compound	symmetry	system	theory	remark	surface energy [J/m2]
C12As4N12BrF31	P1	(010) surface	r2SCAN+rVV10	-	0.12
Ta3NbAs4	Pmm2	(012) surface	DFT (r2SCAN)	-	2.18
La₇Pt₂₀B₈	I4/mmm	(116) surface plane	DFT (r2SCAN)	-	1.34
Ag₂ZnSiSe₄	Pc	(010) surface plane	r2SCAN+rVV10	-	0.32
BaPbScTaO₆	R3m	(011̄2) surface plane	DFT (r2SCAN)	-	1.13
Sc₂B₃C	Imm2	(010) surface plane	DFT (r2SCAN)	-	2.20
Li₂MgZnP₂	I4̄2d	(110) surface plane	DFT (r2SCAN)	-	0.74
Y3SiN4H	I4/mcm	(112) surface	DFT (r2SCAN)	-	1.51
YRhO3	Pnma	(100) surface	DFT (r2SCAN)	-	1.86
PdAg2	I4/mmm	(107) surface	r2SCAN+rVV10	-	1.51
B3AsP2	Cc	(11-1) surface	r2SCAN+rVV10	may be polar	2.10
Ta7WSi16	P3121	(01-12) surface	DFT (PBEsol)	-	2.43